We ran r2SCAN+rVV10 with HSE06 band edges on the F_{O} defect in PdSe₂O₅ in #15 (8f (0.13, 0.23, 0.13)) and found that its transition level above valence band (+1/0) is 1.64 eV, its transition level below conduction band (+1/0) is 1.21 eV, its transition level above valence band (0/-1) is 2.04 eV and its transition level below conduction band (0/-1) is 0.81 eV.